DFT results

According to HSE, the Ti-W-Al compound TiWAl<sub>10</sub> (space group P312) (+0.5% biaxial strain parallel to (0001)) (remark: doubtful) has a largest spin moment on one atom of 0.881 μB.
At the r2SCAN+SOC level, Ba<sub>2</sub>MnB<sub>2</sub>O<sub>6</sub> (space group C2/m) (magnetic ordering: ferromagnetic) shows a largest spin moment on one atom of 4.555 μB and a largest orbital moment on one atom, in size of 0.000 μB.
At the HSEsol level, Ba<sub>3</sub>Tb<sub>2</sub>O<sub>5</sub>Cl<sub>2</sub> (space group I4/mmm) (+1.2% biaxial strain parallel to (110)) shows a largest spin moment on one atom of 5.858 μB.
According to HISS, Sn<sub>2</sub>MnSe<sub>3</sub>S<sub>3</sub> (space group Cm) (+0.5% biaxial strain parallel to (001)) has a largest spin moment on one atom of 3.899 μB.